Computed values

With optB88-vdW//rev-vdW-DF2, we obtain for the reaction Si3H8* → SiH3SiHSiH3* + H* on Si-terminated tetragonal MoSi2(112) precovered with 3.6 (Cp) per nm² (periodic surface cell of 1.65 square nanometres) (remark: the same calculation in rev-vdW-DF2 missed its lab check on clean surfaces' barriers; the barrier may be too high, as the path starts above the reactants' lowest state; the layer rearranges into a higher form than its reference, and a lower one may exist; the search may have missed a lower arrangement of the layer; the clean surface's cell may differ in width) an ETS(covered) − ETS(clean), both relative to the gas phase of 1.01 eV.